DFT results

At the DFT (r2SCAN) level, a (0 0 1)-oriented In$_3$Ni$_2$Rh surface in Cmmm (spin-paired calculation) shows a work function Φ of 4.28 eV.
At the DFT (r2SCAN) level, the (105) surface of Ti3W6Co in P4/mmm shows a work function Φ of 4.66 eV.
At the DFT (r2SCAN) level, a (1 0 1)-oriented CoCrSi$_4$ThY surface in Pmmn shows a work function Φ of 3.14 eV.
In experiments on Fe (Im-3m), the work function is 4.4 eV (photoelectric). According to DFT (r2SCAN), a (0001)-oriented hcp Fe surface has a work function Φ of 4.95 eV.
At the DFT-PBEsol level, a (1 0 0)-oriented HfSn surface in P2$_1$3 shows a work function Φ of 3.91 eV.
According to DFT (r2SCAN), a (2 1 1)-oriented GeNb$_6$V surface in Pm$\bar{3}$ has a work function Φ of 3.85 eV.
Measurements on NZr (Fm-3m) find a work function of 3.9 eV. According to DFT (r2SCAN), a (10$\bar{1}$1)-oriented NZr surface in P6$_3$/mmc has a work function Φ of 3.91 eV.
According to DFT (r2SCAN), a (1 1 1)-oriented Co$_3$Ni surface in I4/mmm has a work function Φ of 4.62 eV.
According to DFT (r2SCAN), a (1 3 2)-oriented Ru$_3$Si$_2$V surface in Cmcm has a work function Φ of 4.72 eV.
At the DFT (r2SCAN) level, the (100) surface of SmGdCrNiSi4 in Pmmn shows a work function Φ of 4.13 eV.
According to DFT (r2SCAN), the (100) surface of NbFeBe4 in F-43m has a work function Φ of 3.72 eV.
At the DFT (r2SCAN) level, the (100) surface of CaFe8As24 in Pm-3 shows a work function Φ of 4.93 eV.